We ran r2SCAN+SOC on GaZnRhIr (space group F-43m) ((110) in-plane biaxial strain of +3%) and found that its V/N is 13.9 Å3/atom.
We ran rSCAN on TiTaWAl (space group F-43m) and found that its V/N is 16.3 Å3/atom.